DFT results

compound  system  theory  remark  shortest lattice parameter of the pseudocubic cell [Å]  middle pseudocubic lattice parameter [Å]  largest of the three pseudocubic cell lengths [Å]
Gd/Ta co-doped tetragonal ZrO2 (P42/nmc) with 12.5% Gd and 12.5% Ta on the cation sites  zero stress, one Zr24Gd4Ta4O64 special quasirandom structure (SQS)  DFT-PBEsol  not checked against measurements  5.109  5.123  5.184
antipolar orthorhombic (Pbca) HfO2 with Y on 6.25% of the cation sites and compensating vacancies on 1.56% of the O sites, with the dopants filling adjacent cation planes in turn, normal to the polar phase's b axis  Hf30Y2O63 supercell, zero stress  DFT (r2SCAN)  -  5.024  5.090  5.245
Co-substituted m-phase ZrO2 (P21/c) with a Co cation fraction of 3.12% and a compensating O-vacancy fraction of 1.56%  zero stress, one Zr31CoO63 special quasirandom structure (SQS)  DFT (LDA)  not checked against measurements  5.090  5.167  5.244
t-phase (P42/nmc) HfO2 with Ca dopants on 3.12% of cation sites and both compensating (1.56%) and uncompensated (1.56%) vacancies on the O sublattice  zero stress, one Hf31CaO62 special quasirandom structure (SQS)  DFT (LDA)  not checked against measurements; the tetragonal cell is distorted, and is tetragonal only on average  5.019  5.026  5.099
oxygen-deficient antipolar Pbca Hf0.5Zr0.5O2 with cation fractions of 12.5% Al and 6.25% Si compensated by vacancies at 3.12% of the oxygen positions  zero stress, one Hf13Zr13Al4Si2O62 special quasirandom structure (SQS)  r2SCAN+rVV10  not checked against measurements  4.951  5.057  5.155
tetragonal (P42/nmc) HfO2 co-doped with La on 6.25% and Gd on 6.25% of the cation sites, with compensating vacancies on 3.12% of the O sites  zero stress, one Hf28La2Gd2O62 special quasirandom structure (SQS)  DFT (LDA)  not checked against measurements; the tetragonal cell is distorted, and is tetragonal only on average  5.065  5.069  5.126
Hf0.5Zr0.5O2 (Pca2₁) doped with Ce at 6.25% of the cation sublattice  -3% biaxial strain relative to the polar phase's (001) plane, lowest-energy orientation for this phase, one Hf15Zr15Ce2O64 SQS cell  DFT (r2SCAN)  not checked against measurements  4.926  5.127  5.344
Ba/Mo co-doped tetragonal HfO2 (P42/nmc) with 6.25% Ba and 6.25% Mo on the cation sites  zero stress, one Hf28Ba2Mo2O64 special quasirandom structure (SQS)  hybrid DFT (HSE06)  not checked against measurements; the tetragonal cell is distorted, and is tetragonal only on average  5.130  5.154  5.229
tetragonal (P42/nmc) HfO2 with La on 3.12% of the cation sites and Ta on 3.12% of the cation sites  stress-free, one quasi-random Hf30LaTaO64 cell  DFT-PBEsol  not checked against measurements; the tetragonal cell is distorted, and is tetragonal only on average  5.077  5.079  5.179
monoclinic polymorph of ZrO2 (space group P21/c)  in-plane cell vectors of the polar phase's (001) plane scaled by +3% biaxial strain, own orientation of lowest energy  r2SCAN+rVV10  not checked against measurements  5.113  5.213  5.429
Sc-substituted m-phase HfO2 (P21/c) with a Sc cation fraction of 6.25% and a compensating O-vacancy fraction of 1.56%  -3% biaxial strain relative to the polar phase's (111) plane, lowest-energy orientation for this phase, one Hf30Sc2O63 SQS cell  DFT-PBEsol  not checked against measurements; the monoclinic phase is strongly distorted  5.013  5.137  5.304
antipolar o-ZrO2 (Pbca) with 3.12% Sr cation substitution compensated by 1.56% vacancies on the O sublattice  -2% biaxial strain relative to the polar phase's (001) plane, lowest-energy orientation for this phase, one Zr31SrO63 SQS cell  DFT (r2SCAN)  not checked against measurements  4.976  5.191  5.295
antipolar orthorhombic (Pbca) ZrO2 with Al on 12.5% of the cation sites, Ge on 6.25% of the cation sites and compensating vacancies on 3.12% of the O sites  stress-free, one quasi-random Zr26Al4Ge2O62 cell  DFT (r2SCAN)  not checked against measurements  5.004  5.079  5.219
ytterbium-doped o-HfO2 (Pbcn), dopant content 6.25% of cation sites, compensating oxygen-vacancy content 1.56% of oxygen sites  zero stress, one Hf30Yb2O63 special quasirandom structure (SQS)  DFT (r2SCAN)  not checked against measurements  4.939  5.229  5.709
polar orthorhombic (Pca21) ZrO2 with Y on 6.25% of the cation sites and compensating vacancies on 1.56% of the O sites  clamped to the polar phase's (111) plane at 0% biaxial strain, in its own lowest orientation, one quasi-random Zr30Y2O63 cell  DFT (LDA)  not checked against measurements  5.033  5.066  5.215
Si-substituted HfO2 with the tetragonal P42/nmc structure and an Si cation fraction of 6.25%  +3% biaxial strain relative to the polar phase's (111) plane, lowest-energy orientation for this phase, one Hf30Si2O64 SQS cell  r2SCAN+rVV10  not checked against measurements; the tetragonal cell is distorted, and is tetragonal only on average  5.043  5.136  5.215
HfO2 in the antipolar orthorhombic phase, space group Pbca (No. 61)  in-plane cell vectors of the polar phase's (101) plane scaled by -3% biaxial strain, own orientation of lowest energy  r2SCAN+rVV10  not checked against measurements  4.868  5.030  5.212
Ge-substituted ZrO2 with the tetragonal P42/nmc structure and an Ge cation fraction of 6.25%  0% biaxial strain relative to the polar phase's (001) plane, lowest-energy orientation for this phase, one Zr30Ge2O64 SQS cell  DFT-PBEsol  not checked against measurements  5.033  5.057  5.279
monoclinic (P21/c) ZrO2 with La on 6.25% of the cation sites, Ge on 3.12% of the cation sites and compensating vacancies on 1.56% of the O sites  stress-free, one quasi-random Zr29La2GeO63 cell  DFT-PBEsol  not checked against measurements  5.178  5.232  5.325
Mg-doped tetragonal (P42/nmc) ZrO2 with Mg on 3.12% of cation sites and compensating vacancies on 1.56% of O sites  -2% biaxial strain relative to the polar phase's (001) plane, lowest-energy orientation for this phase, one Zr31MgO63 SQS cell  DFT (LDA)  not checked against measurements  4.914  5.060  5.099
tetragonal (P42/nmc) Hf0.5Zr0.5O2 co-doped with Y on 12.5% and Ce on 6.25% of the cation sites, with compensating vacancies on 3.12% of the O sites  zero stress, one Hf13Zr13Y4Ce2O62 special quasirandom structure (SQS)  DFT (LDA)  the tetragonal cell is distorted, and is tetragonal only on average; nearer to cubic than to tetragonal  5.083  5.091  5.097
Hf0.5Zr0.5O2:Y (Pca2₁, 6.25% cation-site substitution, 1.56% of O sites vacant for charge balance)  0% biaxial strain relative to the polar phase's (111) plane, lowest-energy orientation for this phase, one Hf15Zr15Y2O63 SQS cell  DFT (LDA)  not checked against measurements  5.015  5.049  5.201
non-polar orthorhombic (Pbcn) Hf0.25Zr0.75O2 with Ce on 3.12% of the cation sites  stress-free, one quasi-random Zr24Hf7CeO64 cell  r2SCAN+rVV10  -  5.017  5.195  5.637
tetragonal (P42/nmc) Hf0.5Zr0.5O2 with Y on 6.25% of the cation sites, Ga on 6.25% of the cation sites and compensating vacancies on 3.12% of the O sites  stress-free, one quasi-random Hf14Zr14Y2Ga2O62 cell  DFT-PBEsol  not checked against measurements  5.069  5.080  5.140
Hf0.5Zr0.5O2:La (Pca2₁, 6.25% cation-site substitution, 1.56% of O sites vacant for charge balance)  -3% biaxial strain relative to the polar phase's (001) plane, lowest-energy orientation for this phase, one Hf15Zr15La2O63 SQS cell  DFT (r2SCAN)  not checked against measurements  4.925  5.139  5.356
antipolar orthorhombic (Pbca) HfO2 with In on 12.5% of the cation sites and Ta on 12.5% of the cation sites  stress-free, one quasi-random Hf24In4Ta4O64 cell  DFT-PBEsol  not checked against measurements  4.987  5.048  5.213
Mg-doped tetragonal (P42/nmc) Hf0.5Zr0.5O2 with Mg on 3.12% of cation sites and compensating vacancies on 1.56% of O sites  +3% biaxial strain relative to the polar phase's (111) plane, lowest-energy orientation for this phase, one Zr16Hf15MgO63 SQS cell  DFT (r2SCAN)  not checked against measurements; the tetragonal cell is distorted, and is tetragonal only on average  5.115  5.132  5.256
monoclinic (P21/c) ZrO2 where Al and Ga occupy 6.25% and 6.25% of the cation sites and compensating vacancies occupy 3.12% of the O sites  zero stress, one Zr28Al2Ga2O62 special quasirandom structure (SQS)  DFT (r2SCAN)  not checked against measurements  5.123  5.166  5.317
Ga-substituted m-phase Hf0.5Zr0.5O2 (P21/c) with a Ga cation fraction of 12.5% and a compensating O-vacancy fraction of 3.12%  +2% biaxial strain relative to the polar phase's (001) plane, lowest-energy orientation for this phase, one Hf14Zr14Ga4O62 SQS cell  DFT (r2SCAN)  not checked against measurements  5.109  5.127  5.377
antipolar o-Hf0.5Zr0.5O2 (Pbca) with 6.25% Ba cation substitution compensated by 3.12% vacancies on the O sublattice  zero stress, one Hf15Zr15Ba2O62 special quasirandom structure (SQS)  DFT (r2SCAN)  not checked against measurements  5.027  5.144  5.298
antipolar o-ZrO2 (Pbca) with 12.5% Yb cation substitution compensated by 3.12% vacancies on the O sublattice  zero stress, one Zr28Yb4O62 special quasirandom structure (SQS)  r2SCAN+rVV10  not checked against measurements  5.083  5.127  5.253
tetragonal (P42/nmc) Hf0.5Zr0.5O2 with La on 6.25% of the cation sites and Ta on 6.25% of the cation sites  stress-free, one quasi-random Hf14Zr14La2Ta2O64 cell  DFT-PBEsol  not checked against measurements  5.091  5.106  5.192